{"formula": "H_i defect in amorphous In-W oxide, cation ratio In:W = 5:1", "case": "165-atom cell, configuration 1, Fermi energy at the conduction band edge, ½H₂ reference", "xc": "DD-PBE0", "remark": "a learned potential made the glass; the activation energy is too high, to judge by measurements on In-Ga-Zn oxides", "lowest formation energy plus long-range migration barrier (charge +1) [eV]": 0.74}